{"formula": "Si3H8 adsorbed on Si-terminated CoSi2(111) precovered with 3.4 acac per nm²", "case": "1.49 nm² cell, acac: acetylacetonate", "xc": "RPBE//rev-vdW-DF2", "remark": "the same calculation in rev-vdW-DF2 missed its lab check on clean surfaces; the layer has a lower arrangement that the search missed", "adsorption energy (negative if bound) [eV]": 0.22}
{"formula": "[Cr(H3SiO4)(H2O)5]²⁺(aq) ⇌ [Cr(H3SiO4)(OH)(H2O)4]⁺(aq) + H⁺(aq)", "case": "ligand, in any protonation state: silicate", "xc": "LC-ωPBE-D3(BJ)/SMD//B3LYP-D4 with no outer waters and a literature proton hydration energy", "remark": "the same calculation in ωB97M-V/SMD missed its lab check; the method's mean absolute error on like measurements is 4.1 log units", "pKa at 25 °C": 0.9}
{"formula": "monoclinic zirconia", "sg": "P2_1/c", "case": "(La_Zr + Si_Zr) complex, charge 0, spin 1/2, about C1 symmetry, nucleus: O with 1 Si at 1.69 Å, 1 Zr at 2.20 Å and 1 La at 2.55 Å, 2.13 Å from the atom with the most spin", "xc": "HSE06", "remark": "a lower, rearranged state exists", "net p spin on the atom (in its PAW sphere) [electrons]": 0.216}
{"formula": "aqueous-phase scission of the silicon–nitrogen bond in SiF3-N(CH3)2 (a molecular model for SiCN) by the OH⁻ ion", "case": "3 further explicit waters, etchant at 1 mol/L, associative path", "xc": "LC-ωPBE-D3(BJ)/SMD//B3LYP-D4", "remark": "this method missed its lab check", "Gibbs energy of the reactant complex relative to the separated reactants (25 °C) [kJ/mol]": 38.3, "Gibbs energy of the first transition state relative to the separated reactants (Si-O forms and H transfer, 25 °C) [kJ/mol]": 49.0, "Gibbs energy of the first intermediate relative to the separated reactants (adduct, 25 °C) [kJ/mol]": -47.9, "Gibbs energy of the second transition state relative to the separated reactants (H transfer, 25 °C) [kJ/mol]": -39.0, "Gibbs energy of the second intermediate relative to the separated reactants (adduct, 25 °C) [kJ/mol]": -55.2, "Gibbs energy of the third transition state relative to the separated reactants (2 H transfers, 25 °C) [kJ/mol]": -49.5}
{"formula": "bare (0001) β-Si3N4", "case": "surface N atom (bonded to 3 Si; 0.4 Å below the adsorbate-free surface's top heavy atom) beside reacted CHF3 (split into CHF (on N) and 2 × F (on Si)), coverage 0.67 per nm²", "xc": "HSE06 ΔSCF on r2SCAN+rVV10 geometries", "remark": "its lab check passed, but had no case like this; the surface is metastable, as it has a lower form; other products may be lower", "core-level N 1s binding energy (from the vacuum level of the adsorbate-free surface, calibrated to one measured line) [eV]": 403.49, "core-level N 1s binding-energy shift (relative to the substrate's own line) [eV]": 0.83}
{"formula": "argutite (germanium dioxide)", "case": "Y_Ge defect, charge 0, spin 1/2, about Cs symmetry, nucleus: Ge with 6 O at 1.87 to 1.92 Å, 3.22 Å from the atom with the most spin", "xc": "r2SCAN on HSE06 geometries", "remark": "the isotropic part lacks core polarization", "isotropic ⁷³Ge hyperfine coupling a [MHz]": 1.92, "axial ⁷³Ge hyperfine coupling b (A∥ = a + 2b) [MHz]": -0.04}
{"formula": "am-InGaZnO4", "case": "In atom (with a share of the trapped electrons; neighbours O at 2.15, 2.19, 2.22 and 2.33 Å; nearest metal Ga at 2.68 Å; 4.92 Å from the defect) at an O vacancy holding one H (charge -1; as H on metal; the missing O was bonded to 1 In, 2 Ga and 1 Zn; nearest metals Zn at 1.9 Å, Ga at 1.9 Å, In at 2.5 Å, Ga at 2.9 Å and Ga at 3.1 Å)", "xc": "r2SCAN", "remark": "not checked against measurements; a learned potential made the glass; it may ionize in a larger cell; metals trap two of the electrons, and in HSE06 such forms are almost never as stable as charge +1; includes a lasting rearrangement of the glass; without the cell's charged background, about 0.2 eV higher per unit of positive charge; with the core hole its sign may differ", "initial-state In 1s binding-energy shift (relative to its element's mean in the defect-free film) [eV]": 0.06, "initial-state In 1s binding-energy shift (relative to the same atom without the defect) [eV]": -0.08}
{"formula": "BN", "sg": "F-43m", "case": "Si on B's site next to a vacancy of N, charge -1, spin 1/2, about C1 symmetry, nucleus: B with 3 N at 1.54 to 1.61 Å and 1 Si at 2.02 Å, 2.7 Å from the atom with the most spin", "xc": "DD-PBE0 on HSE06 geometries", "isotropic ¹¹B hyperfine coupling a [MHz]": 54.4, "axial ¹¹B hyperfine coupling b (A∥ = a + 2b) [MHz]": 7.63, "quadrupole coupling eQVzz/h of ¹¹B [MHz]": -1.99, "net spin on the atom (in its Voronoi cell) [electrons]": 0.094}
{"formula": "polar Pca2₁ phase of Hf0.5Zr0.5O2 with 18.8 cat.% Cr and compensating vacancies on 4.69% of O sites", "case": "stress-free, one quasi-random Hf13Zr13Cr6O61 cell, lowest unconstrained path found for polarization reversal in 32 formula units", "xc": "r2SCAN+rVV10", "remark": "not checked against measurements; may not be the barrier out of the starting state; the saddle is unconfirmed", "switching barrier [meV per formula unit]": 83.7}
{"formula": "wurtzite AlN", "sg": "P63mc", "case": "Be on Al's site, net spin 1 μB at charge 0 and 0 μB at charge -1", "xc": "DD-r2SCAN", "mass-weighted displacement ΔQ between the charge states (0/-1) [amu^½ Å]": 2.14, "largest displacement of an atom between the charge states (0/-1) [Å]": 0.47}
{"formula": "bromine loss from adsorbed SiBrI (SiBrI* → SiI* + Br*) on the Si/Ti-terminated C54-TiSi2(131) slab with bulk axes a < b < c", "xc": "harmonic transition-state theory on rev-vdW-DF2", "remark": "this method missed its lab check on barriers; a bond is so stretched that an adsorbate may be little more than its pieces; further bonds break past the saddle", "log10 of the forward rate constant in s⁻¹ (200 °C)": 12.2, "log10 of the forward rate constant in s⁻¹ (300 °C)": 12.2, "log10 of the forward rate constant in s⁻¹ (400 °C)": 12.2}
{"formula": "dried a-SiO2 slab with a free OH coverage of 1.4 nm⁻² and strained Si exposed at the surface", "case": "intact adsorbed O3, coverage 0.69 per nm²", "xc": "r2SCAN on r2SCAN+rVV10 geometries", "remark": "one small patch, and a learned potential made the glass; the surface is metastable, as it has a lower form", "shift of the vacuum level by the adsorbate (relative to the adsorbate-free surface) [eV]": -0.17}
{"formula": "Mg_2 cluster on the clean InP(110) surface", "case": "lowest form found, unreacted with the surface", "xc": "rev-vdW-DF2", "remark": "the same calculation in r2SCAN+rVV10 missed its lab check; the flat form isn't level", "energy per atom relative to the bulk metal [eV]": 0.10, "binding energy per atom against free atoms (positive if bound) [eV]": 1.28}
{"formula": "bare (010) β-Ga2O3", "case": "N atom (in C6H18HfN3; bonded to 2 C and Hf) of the adsorbed product of the step Hf(NMe2)4 → Hf(NMe2)3* + NMe2*, coverage 0.73 per nm²", "xc": "r2SCAN on r2SCAN+rVV10 geometries", "remark": "the surface is metastable, as it has a lower form; the product may have lower forms", "Bader charge of N (ground state) [e]": -1.31, "Bader charge of N (with the core hole, counting its charge) [e]": -1.20, "adsorbate's gain of Bader electrons with the core hole (which overstates the charge transfer)": 0.24}
{"formula": "alpha-gallium nitride", "case": "(Cd_Ga + Si_Ga) complex, charge 0, C1 symmetry, atom: the defect's Si, with 4 N as neighbours", "xc": "r2SCAN", "remark": "the defect has a further local mode, which wasn't calculated", "on-site force constant (stiffest axis, with all other atoms held) [eV/Å²]": 34.7, "on-site force constant (middle axis, with all other atoms held) [eV/Å²]": 29.2, "on-site force constant (softest axis, with all other atoms held) [eV/Å²]": 27.9}
{"formula": "am-HfO2 with a surface F concentration of 6.7 at./nm²", "case": "Si atom (bonded to H and 3 C) of intact adsorbed SiHMe3, coverage 0.84 per nm²", "xc": "PBEsol ΔSCF on r2SCAN+rVV10 geometries", "remark": "not checked against measurements; one small patch, and a learned potential made the glass; the surface is metastable, as it has a lower form", "core-level Si 2p3/2 binding-energy shift (relative to Si bonded to H and 3 C in gaseous SiHMe3) [eV]": 0.30}